Simulation summary

harmonic transition-state theory on rev-vdW-DF2 run on the reaction MoOCl4* → MoCl4* + O* on Mo(110) precovered with 10.7 H per nm², 1.12 nm² cell (remark: this method missed its lab check on clean surfaces' barriers; the layer rearranges into a higher form than its reference, and a lower one may exist; no saddle, as the path falls straight to the products; may be too fast, as any rise to the separated fragments isn't counted) finished: log₁₀ of the reaction probability per gas-surface collision at 300 °C, without blocking by the layer = 0.0
harmonic transition-state theory on optB88-vdW//rev-vdW-DF2 run on bond scission in HCOOH* to give HCO* and OH* on Ru(0001) with a pre-existing CO adlayer of density 9.8 nm⁻², 1.02 nm² cell (remark: the same calculation in rev-vdW-DF2 missed its lab check on clean surfaces' barriers; the barrier may be too high, as the path starts above the reactants' lowest state; any barrier to entering the layer is left out) finished: log₁₀ of the reaction probability per gas-surface collision at 300 °C, without blocking by the layer = -3.7